Task: estimate the binary-encounter-Bethe (BEB) theory on Hartree-Fock orbitals with an ωB97M-V threshold result for gaseous TaF5 (name: tantalum pentafluoride) (remark: not checked against measurements; Hartree-Fock's electronic state may differ from DFT's).
Answer: total ionization cross section at an incident electron energy of 500 eV 5.01 Å² and total ionization cross section at an incident electron energy of 1000 eV 3.23 Å²

Q: What does binary-encounter-Bethe (BEB) theory on Hartree-Fock orbitals with an ωB97M-V threshold give for gaseous GeF4 (name: germanium tetrafluoride) (remark: not checked against measurements; its ionization threshold is unsure)?
A: The total ionization cross section at an incident electron energy of 500 eV is 3.85 Å² and the total ionization cross section at an incident electron energy of 1000 eV is 2.47 Å².

Task: estimate the binary-encounter-Bethe (BEB) theory on Hartree-Fock orbitals with an ωB97M-V threshold result for gaseous AsF5 (name: arsenic pentafluoride) (remark: not checked against measurements; its ionization threshold is unsure).
Answer: total ionization cross section at an incident electron energy of 500 eV 4.52 Å² and total ionization cross section at an incident electron energy of 1000 eV 2.91 Å²